First-principles data

| compound | symmetry | system | method | remark | result |
|---|---|---|---|---|---|
| ordered Cs0.75Rb0.25GaS2 | C2 | - | WC | doubtful: it includes the strain energy of another functional's geometry | formation energy -1.07 eV atom⁻¹ |
| (100) ordered Mg0.5Cd0.5F2 surface | Cmmm | slab thickness = 10.4 Å | LDA | - | electron affinity (EA) 5.28 eV |
| WMoReS6 | Cm | free-standing 2D crystal, 2-layer slab | r²SCAN+D3(BJ) | - | DOS within ~0.2 eV of EF 0.423 states/eV per atom |
| ordered YRe2Si0.5Ge0.5C | Amm2 | - | revPBE | - | DOS within ~0.4 eV of EF 0.542 states/eV per atom |